SiO2/Si3N4 interface model 2, Si atom (bonded to 4 O at 1.61 to 1.64 Å; 0.3 Å into the amorphous Si3N4 from the interface) in a stack by r²SCAN ΔSCF on HSE06 geometries (remark: atoms' shifts narrowly missed their lab check; one small model of the interface; the frozen core made Si's shifts 12% too large in test molecules) -> Si 2p XPS peak shift towards higher binding energy from the average position inside the amorphous Si3N4 1.66 eV
gaseous Mo(MeCp)(CO)2(NO), name: dicarbonyl(methylcyclopentadienyl)(nitrosyl)molybdenum by ωB97X-D3(BJ) -> vibrational zero-point energy 3.776 eV
fluorinated (110) face of rutile-phase SnO2 carrying 9.3 fluorine atoms per square nanometer, reaction SnH2* + F* + SiH4(g) → SnH3* + SiH3F(g) at a top Sn atom (originally bonded to 5 O and 1 F), 1.29 nm² cell by RPBE//r²SCAN+rVV10 (remark: not checked against measurements; a state may be metastable; sensitive to the slab's thickness) -> reaction energy for uptake of the ligand -0.16 eV
amorphous In-Ga-Zn oxide (In:Ga:Zn = 5:1:3), O atom (neighbours Zn at 1.90 Å (which has 5 O), In at 2.02 Å (5 O), In at 2.14 Å (6 O)), defect-free, quenched sample 4, 1 eV broadening, energy scale calibrated to ZnO's measured peak by r²SCAN with a full core hole (remark: not checked against measurements; a learned potential made the glass) -> O K-edge XAS peak cross-section (1st of 4 peaks) 0.49 Mb, O K-edge absorption cross section at the 2nd of 4 peaks 0.78 Mb, absolute height of the 3rd of 4 oxygen K-edge absorption peaks 0.76 Mb, σ_peak (O K-edge, peak 4 of 4) 0.44 Mb
otherwise hydrogen-terminated Si(110) surface, reaction Sb(CH3)3(g) → Sb(CH3)2* + CH3* (dissociative adsorption) at two bonded surface atoms (bare Si and bare Si), 1.25 nm² cell by HSE06-D3(BJ)//r²SCAN+rVV10 (remark: r2SCAN+rVV10 missed its lab check on barriers) -> activation barrier from the adsorbed state 1.83 eV, ETS − E(separated reactants) 0.25 eV, activation energy of the reverse reaction 3.10 eV
otherwise H-covered Si(001)-2×1, reaction Si2H6(g) → SiH3* + SiH3* (dissociative adsorption; SiH3 goes to the P atom and SiH3 to the Si atom) at the two atoms of one dimer (bare Si and bare P), 2.36 nm² cell by transition-state theory on HSE06-D3(BJ)//r²SCAN+rVV10 with a CCSD(T) cluster correction (remark: r2SCAN+rVV10 missed its lab check on barriers) -> log10 r (r in s⁻¹ per free site), from the gas phase at 1 Torr and 400 °C 0.6, log10 r (r in s⁻¹ per free site), from the gas phase at 1 Torr and 600 °C 1.1, log10 r (r in s⁻¹ per free site), from the gas phase at 1 Torr and 800 °C 1.5, log10 r (r in s⁻¹ per free site), from the gas phase at 1 Torr and 1000 °C 1.7, log k (base 10, s⁻¹) referenced to the adsorbed state, T = 400 °C 7.3, log k (base 10, s⁻¹) referenced to the adsorbed state, T = 600 °C 8.5
α-quartz silicon dioxide, P_O by r²SCAN with HSE06 band edges (remark: the host's gap may be too narrow; this method missed its lab check) -> (0/-) level relative to the valence band maximum 4.97 eV, (0/-) level's depth below the conduction band minimum 2.82 eV
otherwise clean GaN(11-20), reaction H2(g) + C2H5* → H* + C2H6(g) (exchange with a surface group; the molecule's H atom bonds to the surface group's C atom, and the rest of the molecule stays on the surface) at a surface Ga atom, a neighbouring N bears H, 1.14 nm² cell by ωB97M-V//r²SCAN+rVV10 (remark: not checked against measurements) -> adsorption energy before reaction (negative if bound) -0.16 eV, ΔE_rxn from the separated reactants to the separated products -0.04 eV, energy of the adsorbed products relative to the separated reactants, before desorption -0.45 eV, product desorption energy 0.42 eV
TiN(111) with a full O layer on the sites of the next N layer and one third of the O terminated by H, versus amorphous HfO2 (6.7 OH/nm²), initial uptake of MoO2Cl2 after the inhibitor (dimethylamino)trimethylsilane (100 Pa; a full layer wherever it stays), precursor at 10 Pa by transition-state theory on optB88-vdW//r²SCAN+rVV10 (no better than guessing on published processes) (remark: r2SCAN+rVV10 missed its lab check on sticking probabilities; first steps on ideal surfaces, not a film's selectivity; one patch of a glass that a learned potential made; the limits are for a further step that takes 1 s or no time; this approach missed its lab check on selectivity; uptake on oxidised TiN is rough) -> lower-bound estimate of the decadic logarithm of the uptake-rate ratio of oxidised TiN to HfO2 at 250 °C 1.1, upper bound on log10(rox-TiN/r_HfO2) at 250 °C 2.3
bare ruthenium(0001), reaction Hf(NMe2)4 → C8H23HfN4* + H* (by C-H scission; Hf(NMe2)4 = tetrakis(dimethylamido)hafnium) at a full inhibitor layer of methoxytrimethylsilane (bound by SiMe3(OMe) → SiC4H11O* + ½ H2; 2.5 per nm²), less one molecule per cell,, 1.57 nm² cell by r²SCAN+rVV10 (remark: an unconfirmed saddle; the inhibitors move aside, over an unknown barrier) -> dTS(C–H), reacting atoms 1.52 angstrom, dTS(C–Ru), reacting atoms 2.26 angstrom, dTS(H–Ru), reacting atoms 1.62 angstrom
Ge monolayer on Si(001)-(2×1), bare except at the reaction site, reaction GeH2* → Ge* + H2(g) (elimination from an adsorbed fragment; the group's H leaves with one of its own H atoms) bridging the two atoms of one dimer (Ge and Ge), 2.36 nm² cell by HSE06-D3(BJ)//r²SCAN+rVV10 (remark: not checked against measurements; the surface rearranged as it relaxed) -> reaction energy with products at infinite separation 0.68 eV, energy change of reaction up to the adsorbed products 0.57 eV, product desorption energy 0.11 eV
ZB Al0.75Sc0.25N containing 16.7% indium (cation basis), stress-free, one quasi-random Al28Sc12In8N48 cell by r²SCAN+rVV10 -> effective CN of N 3.8, mean interatomic distance from N to its bonded neighbors 1.969 angstrom